Calculated properties

According to ωB97X-D3(BJ), gas-phase ligand exchange between Ta(CH₃)₃Cl₂ and Ga(CH₃)₃ to form Ta(CH₃)₄Cl and Ga(CH₃)₂Cl has a S(TS) − ΣS(isolated starting reactants) at 298 K and 1 bar for step 1 of 2 on the singlet path of -191.6 J/(mol K) and a zero-point vibrational energy (ZPVE) of the transition state relative to the separated reactants for singlet step 1 of 2 of 7.2 kJ mol⁻¹.
At the r2SCAN+rVV10 level, the band of the symmetric Si-C stretch of CH3 bonded to Si (one mode per cell) at the reacting site after the step O-H* + SiMe3(NMe2) → O-SiMe3* + HNMe2 on hydroxyl-bearing (111) face of Y₂O₃ (bixbyite structure) with 3.1 OH per nm² in bridging sites (slab model with a cell area of 1.9 nm²) (remark: such values missed their lab check in r2SCAN+rVV10; the product may have lower forms) shows a band position (harmonic approximation) of 607 1/cm and a ν̃_harm with H replaced by ²H of 539 1/cm.
At the HSE06 ΔSCF on r2SCAN geometries level, a Zn atom (neighbours O at 1.93, 1.94 and 1.97 Å; H at 1.63 Å; nearest metal Zn at 3.06 Å; 1.63 Å from the defect) at interstitial H (charge -1; as H on metal; nearest metals Zn at 1.6 Å, In at 1.9 Å, Ga at 3.4 Å, Zn at 3.5 Å and Zn at 3.5 Å) in amorphous mixed oxide of indium, gallium and zinc in the atomic proportions 2:1:2 (remark: not checked against measurements; a learned potential made the glass; usually not the lowest form at this charge; without the cell's charged background, about 0.2 eV higher per unit of positive charge) shows an EB(Zn 2p) − ⟨EB(Zn 2p, defect-free film)⟩ of 0.28 eV.
At the rev-vdW-DF2 level, a single Nb adatom on graphene (unreacted with the surface) (remark: the same calculation in r2SCAN+rVV10 missed its lab check; the program warned about an electronic state) shows an energy required to remove the adatom from the surface to vacuum as a free atom of 1.67 eV.
According to rev-vdW-DF2, H2 adsorbed on Al/Ni-terminated NiAl(110) precovered with 4.3 N(CH3)2 per nm² (0.94 nm² cell) has a H–H bond length in the adsorbate of 0.75 Å.
At the transition-state theory with Eckart tunneling on ωB97M-V//ωB97X-D3(BJ) level, the gas-phase oxidative addition WCp2 + H2O → WHCp2(OH) (remark: this method missed its lab check on rates; needs a change of spin, so may be far slower; another path, which needs no crossing of spins, may set the rate; may be far slower at low pressure; strong spin-orbit coupling is left out) shows a log10 k (k in cm³ molecule⁻¹ s⁻¹, 100 °C, singlet path, high-pressure limit) of -18.1, a log10 k (k in cm³ molecule⁻¹ s⁻¹, 200 °C, singlet path, high-pressure limit) of -17.2, a log10 k (k in cm³ molecule⁻¹ s⁻¹, 300 °C, singlet path, high-pressure limit) of -16.6 and a log10 k (k in cm³ molecule⁻¹ s⁻¹, 400 °C, singlet path, high-pressure limit) of -16.1.
At the PBEsol ΔSCF on HSE06 geometries level, a Hf atom (bonded to 6 O at 1.90 to 2.79 Å; 2.4 Å from the defect's centre; 0.9 Å into the monoclinic HfO2 from the interface) at an O vacancy (charge +2; 2.5 Å into the monoclinic HfO2 from the interface) in a stack of monoclinic HfO2(001) on amorphous SiO2 (remark: atoms' shifts narrowly missed their lab check; one small model of the interface; the frozen core made Hf's shifts 21% too large in test molecules) shows a ΔEB(Hf 4f) relative to the same atom in the defect-free system of 0.76 eV, an initial-state term of ΔEB(Hf 4f) relative to the same atom in the defect-free model of 0.74 eV and a Hf 4f chemical shift due to final-state effects, relative to the same atom in the defect-free system of 0.02 eV.
At the HSE06-D3(BJ)//r2SCAN+rVV10 level, the etch step (*N)2(*NH)SiCl + H2O(g) → (*N)2(*NH)Si(OH) + HCl(g) (H2O replacing Cl) on β-Si3N4(0001) with 6.0 NH2 and 6.0 NH per nm² (1.50 nm² cell) (remark: not checked against measurements; a better way to the gas may need less) shows an energy required to desorb the volatile reaction product of 0.29 eV.
According to RPBE on rescaled r2SCAN geometries, Cᵢ diffusion in V₂N (space group P3̄1m) (pathway passes through substitutional C on the N site, with the N atom kicked out) (remark: not checked against measurements; the lowest interstitial has a host atom off its site, which may take a high barrier to reach; in the undisturbed crystal it would dissolve less, bind to vacancies more strongly and perhaps move faster) has a migration barrier for 3D diffusion without ZPE correction of 2.65 eV and a migration energy Em for three-dimensional diffusion including r2SCAN ZPE of 2.61 eV.
According to optB86b-vdW on r2SCAN geometries, a La_W center in W₂C (space group P3̄1m) (remark: not checked against measurements) has a defect formation energy of dissolved La, chemical potentials fixed by bulk La and bulk W of 2.98 eV.
At the dielectric-dependent range-separated hybrid r2SCAN level, W_Se in free-standing monolayer 2H-MoSe₂ (remark: such values missed their lab check) shows a (0/−1) CTL above the VBM of 1.63 eV, a (0/−1) CTL below the CBM of 0.80 eV and an ε(0/-1) vs. vacuum of -4.35 eV.
According to r2SCAN meta-GGA, an O atom (bonded to 1 In and 2 Ga at 1.84 to 2.10 Å) (the lower in coupling of 2 such) in amorphous mixed oxide of indium, gallium and zinc in the atomic proportions 2:3:1 (pristine, quenched model 4) (remark: such values missed their lab check; a learned potential made the glass; the sign means little, as η is near 1) has a ¹⁷O QCC (C_Q) of -5.04 MHz and a quadrupolar asymmetry of 0.90.